First-principles data

## Y2O3 glass, reaction Y-O + NH3 → Y-NH2 + H-O of one molecule with one Y-O bond, reacting bond 2.33 Å, picked for a low product, attacked Y CN(O) = 7, leaving O CN(Y) = 4, angles to the bond 103°/132°/139°
r²SCAN on r²SCAN+rVV10 geometries results
remark: the same calculation in r2SCAN+rVV10 missed its lab check on reaction energies; a learned potential made the glass; other bonds change too; the search is unsure in glasses with a metal; includes a lasting rearrangement of the glass
reaction energy ΔE referenced to the isolated molecule and the bare glass, negative if favorable: -0.32 eV

## surface reaction Ru(CH3)Cl(CO)3* + H* ⟶ RuCl(CO)3* + CH4* on the Al/Ru-terminated RuAl(110) slab
rev-vdW-DF2 results
remark: this method puts whole depositions too far uphill
reaction energy for separately adsorbed reactants and products: 0.09 eV

## otherwise bare Ge(001)-(2×1), reaction SnH3* → SnH2* + H* (decomposition of an adsorbed fragment; the group's H moves to a surface Ge atom that is two bonds from its site, and its Sn atom bonds to a surface Ge atom that is two bonds from its site) at the two atoms of one dimer (Ge-SnH3 and Ge-H), surface cell area 2.56 nm²
r²SCAN+rVV10 results
remark: not checked against measurements; a state with two lone dangling bonds may have a lower, spin-polarized form
reaction energy, E(products) − E(reactants): -0.52 eV

## BH3* dissociating to BH2* + H* on Rh(111) at 2.5 Me-amd/nm², 1.57 nm² cell, Me-amd: N,N'-dimethylacetamidinate
r²SCAN+rVV10//rev-vdW-DF2 results
remark: not checked against measurements; the slab's lower magnetic state isn't used
reaction energy for separately adsorbed reactants and products: -0.13 eV

## elementary step SiCl3N(C(CH3)(NCH3))(CH3)* → SiCl3* + Me-amd* on Ni/Si-terminated NiSi(010), axis setting b < a < c, Me-amd: N,N'-dimethylacetamidinate
r²SCAN+rVV10//rev-vdW-DF2 results
remark: not checked against measurements; a lower, chelated state may have been missed
reaction energy for separately adsorbed reactants and products: -1.22 eV

## H loss from adsorbed CH3CH2OH to give CH3CHOH* and H* on Ir(111) after preadsorption of 1.9 C5H5 per nm², 1.61 nm² surface supercell
rev-vdW-DF2 results
remark: not checked against measurements; the layer has a lower arrangement that the search missed
reaction energy for separately adsorbed reactants and products: -0.22 eV

## otherwise uncovered Si0.5Ge0.5(001)-2×1, commensurate with the silicon lattice at −2.0% strain, reaction SnH2* → SnH* + H* (decomposition of an adsorbed fragment; the group's H moves to a surface Ge atom that is bonded to its site) bridging neighbouring atoms of two dimers in one row (Si and Si), surface cell area 2.36 nm²
r²SCAN+rVV10 results
remark: not checked against measurements; one random arrangement of the alloy
energy of reaction to the product, lowest-energy site found: -0.59 eV

## cleavage of CH2NH* into CHNH* and H* on the Al/Cu-terminated (101) surface of θ-phase CuAl2
rev-vdW-DF2 results
remark: not checked against measurements
reaction energy for separately adsorbed reactants and products: 0.42 eV

## (110) face of rutile TiO2 without adsorbates, ligand transfer O* + PCl3 → O-PCl2* + Cl*, which hands Cl to a top Ti atom (originally bonded to 5 O), surface unit cell of 1.15 nm²
rev-vdW-DF2//r²SCAN+rVV10 results
remark: not checked against measurements; its electronic state is in doubt; other bonds change too; sensitive to the slab's thickness
reaction energy relative to the separated reactants: -0.99 eV

## elementary step H2O* + I* ⟶ HI* + OH* on I-precovered Mo(321) at 6.3 I per nm², 1.11 nm² surface supercell
RPBE//rev-vdW-DF2 results
remark: not checked against measurements; an adsorbed state may be short-lived
reaction energy for separately adsorbed reactants and products: 0.77 eV

## Si(100)-(2×1), with one F on each dimer atom, etch step F(g) → F (on the site's own Ge), with the surface's Si-Si and Ge-F parted, and Si-F formed (the first reaction of F• near the Ge-Si back bond of (*Si)GeF3; once the site has reacted with 2 F2; Ge in place of the reacting Si atom), 1.18 nm² cell
RPBE//r²SCAN+rVV10 results
remark: not checked against measurements
reaction energy relative to the separated reactants: -3.22 eV

## organosilicate glass (SiCOH) with CH3/Si = 1/3 (Si30C10O55H30 model), reaction Si-CH3 + H2S → Si-SH + CH4 of one molecule with one Si-CH3 bond, scission of one 1.84 Å bond chosen for its low-energy product, with 3 O and 1 C around the attacked silicon and 3 H and 1 Si around the leaving carbon, whose other bonds lie 110°, 111° and 112° from it
PBE0-D3(BJ) on r²SCAN+rVV10 geometries results
remark: the same calculation in r2SCAN+rVV10 missed its lab check on reaction energies; the glass is a bond-switching model
ΔE_rxn (vs. free molecule + empty glass, by-product removed to the gas phase, negative = favourable): -0.70 eV

## the reaction Al(N(CH3)2)(C2H5)* → Al(C2H5)* + N(CH3)2* on Al-terminated D023-ZrAl3(110)
rev-vdW-DF2 results
remark: this method puts whole depositions too far uphill
reaction energy for separately adsorbed reactants and products: -0.08 eV

## CaMgSi2O6 glass, reaction Ca-O + NH3 → Ca-NH2 + H-O of one molecule with one Ca-O bond, 3 typical bonds, averaged
PBE0-D3(BJ) on r²SCAN+rVV10 geometries results
remark: the same calculation in r2SCAN+rVV10 missed its lab check on reaction energies; a learned potential made the glass; the search is unsure in glasses with a metal; many such bonds gave no path; at some sites the attacked bond doesn't fully break; at some sites it includes a lasting rearrangement of the glass
reaction energy ΔE referenced to the isolated molecule and the bare glass, negative if favorable: 1.57 eV

## the reaction N2O* → N2* + O* on Ru(0001) precovered with 9.8 CO per nm², 1.02 nm² cell
RPBE//rev-vdW-DF2 results
remark: not checked against measurements
reaction energy for separately adsorbed reactants and products: -2.28 eV

## the reaction CH3CHCHC(CH3)O* → CH3CCHC(CH3)O* + H* on Co/Si-terminated CoSi2(110)
r²SCAN+rVV10//rev-vdW-DF2 results
remark: not checked against measurements
reaction energy for separately adsorbed reactants and products: -0.09 eV